First-principles data

cubic trinickel aluminide (Pm-3m), O atoms randomly occupying interstitial sites, 5.8 for every 100 sites of the host lattice, starting from ferromagnetic order; PBEsol; closest O···O contact 2.47 angstrom; smallest separation between any oxygen atom and its nearest aluminum neighbour 1.87 angstrom; smallest separation between any oxygen atom and its nearest nickel neighbour 1.83 angstrom; closest Al···Al contact 3.20 angstrom; smallest separation between any aluminum atom and its nearest nickel neighbour 2.30 angstrom; closest Ni···Ni contact 2.37 angstrom